First-principles data

tetragonal AlMoV2 (space group #131), Mo-site Re, 1 in 8 by DFT (PBEsol) → density of states within about 0.4 eV of the Fermi energy 1.129 states/eV per atom
tetragonal indium bismuthide (space group #129), In-site Ru, 1 in 16 by AM05 → density of states within about 0.4 eV of the Fermi energy 0.455 states/eV per atom
hexagonal Al5Ba5In (space group #187), neutral Ba vacancy (5-fold site), 33-atom cell by DFT-LDA → density of states within about 0.4 eV of the Fermi energy 0.686 states/eV per atom
tetragonal AlGa4Ni (space group #140) by DFT-LDA (remark: doubtful) → density of states within about 0.4 eV of the Fermi energy 0.223 states/eV per atom